Relaxed structures from a DFT study of O on P's site in InP (F-43m)

They can include metastable forms, forms that only their symmetry keeps from distorting, and reference structures, such as a clean host or a free molecule. Many lattices were held, and may come from another functional. Learned potentials proposed many of the starting structures, and made any amorphous part.

A supercell with the defect (32 In, 1 O and 31 P atoms, charge +1), relaxed in r2SCAN:
64
Lattice="0 0 11.8134 0 11.8135 0 -11.8135 0 0" pbc="T T T"
In -5.885 0.027 0.001
In -8.888 8.836 0.002
In 0 11.81 0
In -2.847 3.063 0.108
In -0.108 5.8 0.107
P -10.386 1.528 1.466
P -4.378 1.528 1.49
P -7.382 4.43 1.477
O -1.466 4.421 1.486
P -10.389 7.33 1.493
P -4.379 7.333 1.463
P -7.383 10.335 1.475
P -1.476 10.335 1.476
In -0.112 3.068 2.839
In -2.847 5.799 2.843
In -2.955 11.807 2.95
In -8.883 0.021 2.951
In -5.915 2.954 2.953
In -8.853 5.91 2.953
In -5.886 8.838 2.952
In -0.004 8.867 2.953
P -7.385 1.478 4.429
P -1.49 1.531 4.376
P -10.386 4.441 4.378
P -4.378 4.416 4.379
P -1.464 7.328 4.38
P -7.382 7.382 4.43
P -10.341 10.338 4.427
P -4.425 10.334 4.426
In -5.907 0.001 5.906
In -0.003 0.027 5.88
In -8.882 2.955 5.886
In -2.955 2.956 5.913
In -5.884 5.906 5.88
In 0 5.906 5.91
In -2.951 8.84 5.88
In -8.863 8.865 5.91
P -10.341 1.48 7.382
P -4.426 1.481 7.387
P -7.383 4.432 7.385
P -1.476 4.431 7.385
P -10.34 7.379 7.387
P -4.428 7.383 7.378
P -7.383 10.338 7.382
P -1.475 10.338 7.383
In -2.951 0.027 8.881
In -5.886 2.956 8.883
In -0.004 2.954 8.854
In -8.888 5.905 8.884
In -2.957 5.912 8.85
In -0.002 8.838 8.882
In -5.913 8.863 8.856
In -8.862 11.811 8.854
P -7.382 1.478 10.339
P -7.39 7.381 10.339
P -10.34 10.334 10.341
P -4.429 10.342 10.337
P -1.464 1.527 10.392
P -10.389 4.415 10.39
P -4.379 4.444 10.388
P -1.49 7.332 10.388
In -8.853 2.954 11.811
In -5.916 5.911 11.81
In -2.957 8.87 11.807

A supercell with the defect (32 In, 1 O and 31 P atoms, charge +1), relaxed in HSE06:
64
Lattice="0 0 11.8134 0 11.8135 0 -11.8135 0 0" pbc="T T T"
In -5.885 0.025 0.001
In -8.887 8.836 0.001
In -11.812 11.811 0.001
In -2.85 3.06 0.105
In -0.104 5.802 0.105
P -10.387 1.53 1.466
P -4.378 1.527 1.49
P -7.382 4.43 1.477
O -1.469 4.423 1.484
P -10.388 7.331 1.493
P -4.379 7.333 1.463
P -7.384 10.336 1.475
P -1.476 10.336 1.476
In -0.114 3.068 2.839
In -2.85 5.802 2.848
In -8.884 0.022 2.951
In -5.915 2.953 2.953
In -8.853 5.908 2.954
In -5.887 8.838 2.951
In -0.004 8.867 2.953
In -2.955 11.808 2.95
P -7.386 1.478 4.428
P -1.491 1.532 4.375
P -10.388 4.441 4.377
P -4.378 4.416 4.38
P -1.463 7.329 4.38
P -7.382 7.381 4.429
P -10.341 10.339 4.427
P -4.425 10.333 4.425
In -5.907 -0.001 5.907
In -0.004 0.027 5.88
In -8.883 2.955 5.885
In -2.954 2.956 5.913
In -11.812 5.906 5.91
In -5.885 5.906 5.881
In -2.95 8.84 5.88
In -8.863 8.864 5.91
P -10.341 1.48 7.381
P -4.426 1.481 7.387
P -7.384 4.432 7.384
P -1.476 4.431 7.385
P -10.341 7.379 7.388
P -4.427 7.383 7.378
P -7.383 10.337 7.382
P -1.476 10.338 7.383
In -2.951 0.026 8.881
In -5.887 2.955 8.882
In -0.003 2.953 8.854
In -8.887 5.905 8.885
In -2.956 5.911 8.851
In -0.003 8.839 8.881
In -5.911 8.863 8.856
In -8.861 11.81 8.855
P -7.381 1.477 10.338
P -7.388 7.381 10.339
P -10.341 10.334 10.341
P -4.428 10.341 10.338
P -1.463 1.527 10.392
P -10.388 4.414 10.39
P -4.38 4.444 10.387
P -1.49 7.332 10.388
In -8.852 2.952 11.811
In -5.915 5.91 11.811
In -2.956 8.869 11.809

A supercell with the defect (32 In, 1 O and 31 P atoms, charge +1), relaxed in PBEsol:
64
Lattice="0 0 11.8134 0 11.8135 0 -11.8135 0 0" pbc="T T T"
In -5.884 0.027 0.001
In -8.889 8.835 0.001
In 0.001 11.81 0.001
In -2.846 3.064 0.109
In -0.108 5.799 0.109
P -10.385 1.528 1.465
P -4.379 1.526 1.491
P -7.381 4.43 1.477
O -1.466 4.42 1.487
P -10.387 7.331 1.494
P -4.38 7.335 1.463
P -7.383 10.336 1.474
P -1.476 10.335 1.476
In -0.114 3.069 2.838
In -2.846 5.798 2.843
In -2.955 11.807 2.949
In -8.883 0.021 2.952
In -5.914 2.953 2.954
In -8.852 5.909 2.953
In -5.887 8.837 2.952
In -0.004 8.866 2.953
P -7.385 1.478 4.429
P -1.492 1.531 4.376
P -10.385 4.442 4.379
P -4.379 4.416 4.381
P -1.463 7.329 4.381
P -7.383 7.382 4.43
P -10.341 10.338 4.427
P -4.425 10.334 4.425
In -5.907 0 5.906
In -0.004 0.027 5.88
In -8.882 2.955 5.886
In -2.954 2.958 5.914
In -5.884 5.907 5.88
In 0.001 5.906 5.911
In -2.95 8.84 5.879
In -8.864 8.865 5.91
P -10.341 1.48 7.382
P -4.426 1.481 7.386
P -7.383 4.433 7.385
P -1.476 4.431 7.386
P -10.34 7.379 7.387
P -4.428 7.384 7.377
P -7.383 10.338 7.381
P -1.477 10.338 7.383
In -2.951 0.027 8.881
In -5.886 2.954 8.883
In -0.004 2.953 8.854
In -8.888 5.905 8.885
In -2.958 5.913 8.85
In -0.002 8.838 8.883
In -5.913 8.864 8.855
In -8.862 11.81 8.854
P -7.382 1.476 10.338
P -7.389 7.382 10.338
P -10.34 10.334 10.341
P -4.429 10.342 10.336
P -1.463 1.525 10.392
P -10.387 4.413 10.39
P -4.381 4.445 10.386
P -1.491 7.333 10.387
In -8.851 2.953 11.811
In -5.916 5.912 11.81
In -2.957 8.87 11.808

A supercell with the defect (32 In, 1 O and 31 P atoms, charge +1), relaxed in RPBE:
64
Lattice="0 0 11.8134 0 11.8135 0 -11.8135 0 0" pbc="T T T"
In -5.884 0.027 0.004
In -8.887 8.836 0.005
In 0 11.809 0
In -2.852 3.059 0.102
In -0.101 5.805 0.101
P -10.384 1.526 1.466
P -4.38 1.527 1.49
P -7.383 4.431 1.476
O -1.466 4.421 1.485
P -10.387 7.333 1.493
P -4.381 7.336 1.464
P -7.382 10.335 1.475
P -1.477 10.336 1.476
In -0.108 3.061 2.846
In -2.851 5.804 2.848
In -8.882 0.022 2.948
In -5.917 2.955 2.952
In -8.853 5.91 2.954
In -5.886 8.837 2.951
In -0.005 8.868 2.954
In -2.957 11.806 2.95
P -7.386 1.478 4.429
P -1.49 1.527 4.379
P -10.385 4.44 4.38
P -4.38 4.416 4.381
P -1.464 7.33 4.383
P -7.382 7.381 4.431
P -10.339 10.339 4.427
P -4.426 10.333 4.427
In -5.908 0.001 5.907
In -0.003 0.027 5.88
In -8.883 2.959 5.885
In -2.956 2.955 5.913
In -5.883 5.903 5.88
In 0.001 5.906 5.912
In -2.947 8.841 5.881
In -8.864 8.865 5.909
P -10.339 1.48 7.382
P -4.426 1.48 7.388
P -7.382 4.432 7.385
P -1.477 4.43 7.384
P -10.339 7.379 7.388
P -4.429 7.385 7.377
P -7.384 10.338 7.382
P -1.474 10.337 7.383
In -2.958 5.914 8.848
In -2.948 0.025 8.88
In -5.886 2.957 8.883
In -0.005 2.953 8.852
In -8.887 5.902 8.884
In -0.004 8.837 8.883
In -5.914 8.864 8.856
In -8.862 11.811 8.856
P -7.382 1.477 10.339
P -7.39 7.382 10.338
P -10.339 10.333 10.342
P -4.43 10.343 10.336
P -1.464 1.524 10.39
P -10.387 4.414 10.387
P -4.381 4.444 10.384
P -1.49 7.334 10.386
In -8.853 2.954 11.81
In -5.916 5.912 11.809
In -2.958 8.872 11.807
